[r2SCAN+U+rVV10] NaFe(CO3)(SeO3) in R3, (01-18) surface (remark: perhaps lowered by a distortion): γ_surf = 0.55 J m-2
[r2SCAN+rVV10] LiOH·H2O (1 1 0) surface in #20: γ_surf = 0.39 J m-2
[r2SCAN+rVV10] Ba4 Bi2 Te1 (3 1 2) surface in #122: γ_surf = 0.64 J m-2
[DFT-r2SCAN] Ti5Os8Ge3 in Pm-3m, (211) surface (remark: may be polar): γ_surf = 3.00 J m-2
[DFT-r2SCAN] O7 Sr1 Ti3 (2 0 -3) surface in #8: γ_surf = 0.83 J m-2
[DFT-r2SCAN] In1 O14 Pb3 Ru4 (0 1 0) surface in #5: γ_surf = 1.01 J m-2
[DFT-r2SCAN] Cu3 Li1 O6 Zr2 (21-30) surface in #193 (remark: may be polar): γ_surf = 1.04 J m-2
[DFT-r2SCAN] Ir1 Nb3 (1 0 0) surface in #223: γ_surf = 2.76 J m-2
[r2SCAN+rVV10] Ac1 Te2 (1 1 -1) surface in #14: γ_surf = 0.66 J m-2
[r2SCAN+rVV10] Cs2 Pd3 Te4 (0 0 1) surface in #69: γ_surf = 0.16 J m-2
[r2SCAN+U] Cu3 Mn2 O12 Ta2 (1 0 0) surface in #201: γ_surf = 1.33 J m-2
[DFT-r2SCAN] La3 N1 Te3 (1 0 1) surface in #62: γ_surf = 0.35 J m-2
[DFT-r2SCAN] Y2WN2 in P4/nmm, (001) surface: γ_surf = 1.25 J m-2
[DFT-r2SCAN] Hf3AlN in Cmcm, (011) surface: γ_surf = 2.14 J m-2
[DFT-r2SCAN] O1 Re2 Ti4 (1 1 1) surface in #227: γ_surf = 2.29 J m-2
[DFT-r2SCAN] NiAl6TiO12 in R3, (0001) surface: γ_surf = 1.62 J m-2
[r2SCAN+rVV10] Se1 Te1 W1 (11-28) surface in #187: γ_surf = 0.89 J m-2
[DFT-r2SCAN] Ce1 O48 Sn16 Tc1 Zr6 (1 0 0) surface in #12: γ_surf = 2.85 J m-2
[r2SCAN+rVV10] Ge1 Mg2 Te4 (2 1 1) surface in #227 (remark: perhaps lowered by a distortion): γ_surf = 0.30 J m-2
[DFT-r2SCAN] IrGa2 in Fm-3m, (111) surface: γ_surf = 1.02 J m-2
[DFT-r2SCAN] Al4 N5 Y1 (11-21) surface in #186 (remark: may be polar): γ_surf = 1.67 J m-2
[DFT-r2SCAN] F7 Hf1 Tl1 (0 0 1) surface in #4: γ_surf = 0.23 J m-2
[DFT-r2SCAN] Ga4SnSb2Te in I-42m, (102) surface: γ_surf = 0.55 J m-2
[DFT-r2SCAN] Ag4 Cd7 I1 In4 Li1 Se15 (0 1 0) surface in #1: γ_surf = 0.35 J m-2
[DFT-r2SCAN] Al8 Mg3 Sr3 (1 2 3) surface in #71: γ_surf = 0.83 J m-2
[DFT-r2SCAN] Ca4 N4 Ti1 (-1 1 3) surface in #2: γ_surf = 1.10 J m-2
[DFT-r2SCAN] Ta2O5 in Fm-3m, (311) surface: γ_surf = 1.16 J m-2
[DFT-r2SCAN] Ga4 Ir1 Sr1 (0 1 2) surface in #51: γ_surf = 1.01 J m-2
[DFT-r2SCAN] Al4 Mn1 Ni3 (01-15) surface in #166: γ_surf = 1.78 J m-2
[DFT-r2SCAN] ScAlO3 in R3c, (11-20) surface: γ_surf = 1.73 J m-2
[DFT-r2SCAN] As5 Mg2 Sn2 Tl1 (1 -1 1) surface in #1 (remark: may be polar): γ_surf = 0.65 J m-2
[DFT-r2SCAN] Ca1 F6 Pa1 (1 0 0) surface in #225: γ_surf = 0.31 J m-2